When Li3AlMo2O6 (R3m) is calculated with r2SCAN+U, the density ρ is 5.15 g/cm^3 and the density of states at the Fermi energy is 0.06 per eV per atom.
We ran r2SCAN+rVV10 on MnFe2S4 (#227) and found that its density ρ is 3.88 g/cm^3, its decomposition energy (negative if stable) is 60 meV/atom, its E_coh per atom is 4.32 eV atom⁻¹ and its density of states at the Fermi energy is 0.12 per eV per atom.